Computed values

Crystal & Space group & Case & Method & Remark & Result \\
\hline
silicon & - & Rh at an interstitial site (Rh_i), charge +1, spin 1, about Td symmetry, nucleus: Si with 4 Si at 2.35 to 2.36 Å, 4.54 Å from the atom with the most spin, mean of 12 alike & HSE06 & the isotropic part lacks core polarization & smallest-magnitude principal value of the ²⁹Si hyperfine tensor -5.16 MHz; median-magnitude eigenvalue of A(²⁹Si) -5.48 MHz; ²⁹Si A-tensor eigenvalue of greatest magnitude -9.77 MHz \\
rutile GeO2 & P42/mnm & Cu on Ge's site, charge 0, spin 3/2, about Cs symmetry, nucleus: O with 2 Ge at 1.85 Å and 1 Cu at 1.95 Å, 1.95 Å from the atom with the most spin, mean of 2 alike & r2SCAN on HSE06 geometries & in a test radical the isotropic part was over 25% off the all-electron value & Fermi contact hyperfine coupling a_iso of ¹⁷O -30.0 MHz; anisotropic ¹⁷O hyperfine coupling constant b (A∥ = a + 2b) -6.46 MHz \\
Ta(110) + 0.8 Cl nm⁻² (terrace) & - & etch step *TaO + *Cl → TaOCl(g) (the Ta is an adatom, and takes Cl from the terrace), cell area 1.23 nm² & transition-state theory on rev-vdW-DF2//r2SCAN+rVV10 & not checked against measurements; the products lie above the transition state & log₁₀ k at 25 °C (k in s⁻¹, from the initial state) 6.8; log₁₀ k at 250 °C (k in s⁻¹, from the initial state) 9.3; log₁₀ k at 600 °C (k in s⁻¹, from the initial state) 10.7 \\
Mo atom dissolved interstitially in amorphous SrTiO3 & - & charge +6 e, most stable site in each amorphous cell, cell-averaged & r²SCAN & this method missed its lab check; a learned potential made the glass & distance from Mo to its nearest neighbor 1.77 Å \\